monoclinic ZrO2 (P21/c), W on Zr's site, net spin 0 μB at charge +2 and 1 μB at charge +1 by HISS (remark: the host also self-traps holes; such values missed their lab check) => vertical emission energy for radiative hole capture at charge state +1 2.30 eV, vertical photoionisation energy for hole release from charge state +2 4.30 eV
Cd_Sn in free-standing monolayer 1T-SnSe2 by HSE06 (remark: such sites, shapes and spins missed their lab check) => net spin polarization N_↑ − N_↓ in the +2 charge state 0.0 μB, shortest Cd–Se interatomic distance at charge +2 2.57 Å, Bader (QTAIM) charge of the Cd atom, q = +2 0.78 e, net spin polarization N_↑ − N_↓ in the +1 charge state 1 μB, shortest Cd–Se interatomic distance at charge +1 2.59 Å, Bader (QTAIM) charge of the Cd atom, q = +1 0.77 e